Simulation summary

monoclinic GeKLaS₄ (P2₁, no. 4), neutral missing Ge atom (VGe), 28-atom cell by r²SCANh -> computed maximum bandgap in the neighbourhood of the Fermi energy 2.484 eV, computed occupied-unoccupied gap 2.484 eV; vs lab value: undoped GeKLaS4 (monoclinic, P21): band gap 3.4 eV
hexagonal ordered W₀.₂₅Mo₀.₇₅Se₁.₅Te₀.₅ (P-6m2, no. 187), neutral missing Se atom (VSe) (site 3 of 3), 36-atom cell, from the pure elements by rVV10 -> formation energy 2.99 eV
AgPt₂Zn₂, thin (100)-oriented layer, about 7 Å thick (on the ordered crystal's own axes), with Pd for the outermost Pt by HSE -> computed energy band gap 0.00 eV
tetragonal BaCuGa₃ (I4mm, no. 107), (100)-oriented surface, 8.8 Å film by HSE (remark: doubtful) -> electronic DOS in a window of about ±0.2 eV centered on the Fermi energy 0.493 states/eV per atom
NaSr2Ta3O9 (P-3m1), neutral Na-on-Ta antisite (site 2 of 2), 30-atom cell, from the pure elements by r²SCAN -> formation energy 0.13 eV
monoclinic Ba₂Pd₉Sr (C2/m, no. 12), neutral interstitial Pd (Pdᵢ), 36-atom cell by HSE (remark: doubtful: the average over energy may be far from the value at the Fermi level itself, and can even change the other way) -> electronic DOS in a window of about ±0.4 eV centered on the Fermi energy 0.506 states/eV per atom
monoclinic Se₃Te₃TiZr₂ (Cm, no. 8) by rev-vdW-DF2 -> computed energy band gap 0.00 eV
cubic CN₃Nb₃Ti (Pm-3m, no. 221), substitutional P on the C site (PC), 1 in 4 by r²SCAN -> ΔE_sub 2.13 eV
Fe5PtPd3Ni (P4mm), (110) surface, 7.5 Å film by r²SCAN+rVV10 -> electron work function 4.64 eV
orthorhombic AuCTi₃ (Cmcm, no. 63), substitutional Si on the C site (SiC), 1 in 6 by r²SCAN+SOC (remark: doubtful: it includes the strain energy of another functional's geometry) -> ΔE_sub 3.02 eV
triclinic ordered Ag₂Si₀.₇₅Ge₀.₂₅S₃ (P1, no. 1) by r²SCAN -> formation energy per atom -0.43 eV atom⁻¹
tetragonal Au₂IrMg₃ (P4/mmm, no. 123) by PET-OMat-S (machine-learned potential) -> bulk modulus B0 94 GPa
WSSe (P-6m2), I substituting for S, 1 in 8 by MACE-MPA-0+D3(BJ) (machine-learned potential) -> ΔE_sub 1.44 eV
monoclinic ordered Pd₄Te₀.₅Se₀.₅ (C2, no. 5) by GGA-PBEsol -> cell volume per atom 15.6 Å3/atom
monoclinic CaK₂S₄Sn₂ (C2/m, no. 12), (100)-oriented surface, 19.5 Å film by WC (remark: doubtful: it includes the strain energy of another functional's geometry) -> E_surf 0.32 J m⁻²
AtHfN, substitutional O on the N site (ON) in a sheet, 1 in 8 by GGA-PBEsol (remark: doubtful) -> ΔE_sub -1.60 eV
monoclinic ordered Mg₀.₂Cd₀.₈Se₀.₂Te₀.₈ (Cm, no. 8) by r²SCAN -> formation energy per atom -0.70 eV atom⁻¹
ZrSi2 (C2/c), As substituting for Si (next to 2 Si and 6 Zr), 1 in 20 by DFT-LDA -> electronic DOS in a window of about ±0.4 eV centered on the Fermi energy 0.316 states/eV per atom
trigonal AgCo₃Cu₂ (P3m1, no. 156), (11-20)-oriented surface, 5.1 Å film by HSE (remark: doubtful: it includes the strain energy of another functional's geometry) -> E_surf 1.25 J m⁻²
triclinic C₈Ta₇V (P-1, no. 2), neutral missing C atom (Va_C) (site 1 of 4), 32-atom cell by r²SCAN -> average outward displacement of the defect's nearest neighbors 0.035 angstrom, maximum host-atom displacement 0.109 angstrom
monoclinic Ga₂Pt₂SrY (C2/m, no. 12) by HSE12s -> electronic DOS in a window of about ±0.4 eV centered on the Fermi energy 0.511 states/eV per atom
GaO, thin (110)-oriented layer, about 9 Å thick, with In for the outermost Ga by HSE (remark: doubtful: this k-mesh is coarse for a metal) -> electron work function 4.80 eV
rhombohedral Mg₈Pt₆Sc (R-3, no. 148), neutral missing Mg atom (VMg) (11-fold site), 30-atom cell, from the pure elements by PET-OMat-S (machine-learned potential) -> formation energy 2.09 eV
trigonal ordered Ga₂.₅Al₁.₅N₃As (P3m1, no. 156), neutral As on the Ga site (AsGa) (site 5 of 5), 48-atom cell, from the pure elements by SevenNet-l3i5 (machine-learned potential) (remark: doubtful: it relaxed to a cell whose proportions differ from the given one's by over 8%) -> formation energy 1.84 eV